DFT results

Formula & Space group & Method & Remark & ΔE_mix vs. Cm HfPt2Se4Te2 and Cm HfPt2Se4S2 [meV atom⁻¹] \\
\hline
triclinic Pt2HfSe4TeS & P1 & r2SCAN+D3(BJ) & doubtful: it includes the strain energy of another functional's geometry & 4.396 \\